| Formula | Symmetry | Method | Bulk modulus [GPa] | expt. |
|---|---|---|---|---|
| CsCl-type cesium fluoride | - | LDA | 42 | CsF (rock-salt, Fm-3m): bulk modulus 23.5 GPa |
| tantalum niobium carbide Ta2NbC3 | No. 187 | PET-OMAD-S (machine-learned potential) | 267 | - |
| nickel gallium silicide Ni6GaSi2 | No. 189 | PET-OMat-S (machine-learned potential) | 187 | - |
| intermetallic Ag3Cu9Sn4 | No. 6 | SevenNet-l3i5 (machine-learned potential) | 98 | - |
| ordered Ta1.5Nb1.5Sn | No. 155 | MACE-MPA-0 (machine-learned potential) | 155 | - |
| Sn2CSi5 | Cmm2 | PET-OMat-S (machine-learned potential) | 81 | - |
| indium phosphide | - | GFN1-xTB (tight binding) | 68 | bulk modulus 72.9 GPa |
| AlAs2Ga2P | No. 119 | PBE+D3 | 71 | - |